Computed values

HSE06 gives LiCu<sub>2</sub>Mg<sub>2</sub>Be<sub>2</sub>Al<sub>3</sub>S<sub>10</sub> (P2<sub>1</sub>) a calculated VBM–CBM gap of 4.0 eV. r2SCAN+rVV10 gives Be3Hg2Si5As10 (I-4) a net magnetization of 0.0 μ_B/atom. r2SCAN+rVV10 gives Na<sub>2</sub>Li<sub>2</sub>MgB<sub>4</sub> (P-3m1) a bulk modulus B of 42 GPa. r2SCAN gives La<sub>2</sub>CoAlO<sub>6</sub> (P2<sub>1</sub>/c) (non-spin-polarized) a calculated direct gap E<sub>g</sub>^dir of 0.76 eV. r2SCAN gives Ni<sub>17</sub>AgSn<sub>4</sub>Se<sub>4</sub> (P4mm) an E<sub>form</sub> of -0.2 eV atom⁻¹. r2SCAN gives rock-salt MnO an E<sub>form</sub> of -1.9 eV atom⁻¹. In experiments on MnO (Fm-3m), the formation enthalpy is -385.1 kJ/mol (cubic, 298 K). HSE06 predicts that TmCrO<sub>4</sub>Cl (C2/m) (remark: 4f levels left out) has a calculated VBM–CBM gap of 2.4 eV. RPA, on RPBE's structures gives the (001) surface of Re2P (Pnma) (sites: 1) a N adsorption energy (RPA) of -1.27 eV. r2SCAN+rVV10 gives KCa<sub>7</sub>GaSn<sub>6</sub>Te<sub>7</sub>O<sub>42</sub> (P3) an average volume per atom of 14 Å^3/atom. HSE06+D3 predicts that zinc-blende ScP has a net magnetization of 0.0 μ_B/atom. r2SCAN predicts that Ba2Ge (Pnma) has an E<sub>form</sub> of -0.6 eV atom⁻¹. the study of adsorption in HSE06 (starting from r2SCAN's structures) gives the V<sub>3</sub>AuB<sub>5</sub>(0001) surface (P-3m1) a hydrogen adsorption energy calculated with the HSE06 hybrid functional of 0.24 eV, a HSE06 adsorption energy of CO of -0.42 eV and an atomic hydrogen adsorption energy minus CO adsorption energy with the HSE06 hybrid functional of 0.66 eV. r2SCAN predicts that TbNb<sub>4</sub>S<sub>8</sub> (P6<sub>3</sub>/mmc) (remark: 4f moments left out; the magnetic order is undecided) has a largest site-resolved magnetic moment of 0.08 μB, a saturation magnetic polarisation J<sub>s</sub> of 0.02 T, a magnitude of the spin polarization at the Fermi level of 23 % and an energy advantage of parallel spin alignment over the best alternative arrangement of 2 meV per magnetic atom. r2SCAN predicts that Hf3Zr5O15 (P1) has an average volume per atom of 12 Å^3/atom. r2SCAN+rVV10 predicts that P4S7 (P21/c) has a bulk modulus B of 12 GPa. r2SCAN+rVV10 predicts that CuInZrSe<sub>2</sub>S (Cmcm) (elements: Cu and In) has an energy cost of the most favourable interchange of one copper atom and one indium atom of 2.49 eV. r2SCAN predicts that a neutral O vacancy in Zr3O2 (R-3c) has a change in total cell magnetization due to one vacancy of 0.00 μB. r2SCAN predicts that ScAg<sub>3</sub>Hg<sub>2</sub> (P4/mmm) (remark: the magnetic order is undecided) has a net magnetization of 0.0 μ_B/atom. HSE06 predicts that HfV<sub>10</sub>O<sub>27</sub> (P1) has a calculated direct gap E<sub>g</sub>^dir of 2.11 eV, a mass density of 2.42 g/cc and a formation energy ΔE<sub>cp</sub> relative to the most competing phases of 41 meV per atom. r2SCAN+U ΔSCF gives LiGd<sub>2</sub>SiB<sub>3</sub>O<sub>10</sub> (P2<sub>1</sub>) a Stokes shift of Ce(III) luminescence of 0.20 eV. r2SCAN gives TaNi<sub>7</sub>P<sub>2</sub> (I4/mmm) a net magnetization of 0.0 μ_B/atom. r2SCAN+rVV10 predicts that CsDyMgSe<sub>3</sub> (Cmcm) has an elastic shear modulus of 18 GPa and a Young modulus of 45 GPa. r2SCAN predicts that GaCrSiO<sub>5</sub> (P-1) has an E<sub>form</sub> of -2.5 eV atom⁻¹. the study of adsorption in HSE06+D4 (starting from r2SCAN's structures) gives the (0001) surface of TmPt9Bi2 (P-3m1) a HSE06+D4 adsorption energy of hydrogen of -0.74 eV, a HSE06+D4 adsorption energy of sulfur of -1.71 eV and a HSE06-D4 adsorption energy of H relative to that of S of 0.97 eV.